Simulation summary

When Er2Si2O7 (space group C2/m) is calculated with HSE (remark: 4f moments left out), the net magnetization is 0.00 Bohr magnetons per atom.
When Ba5Zn6 intermetallic (space group Cmmm) is calculated with r²SCAN+rVV10, the resistivity scaling figure of merit ρ_0 × λ is 24.6 10⁻¹⁶ Ω m², the product of bulk resistivity and mean free path along the most favourable axis is 15.7 10⁻¹⁶ Ω m², the highest ρλ among the transport axes is 48.1 10⁻¹⁶ Ω m² and the current spin polarization (I_maj − I_min)/(I_maj + I_min) is 0.00 %.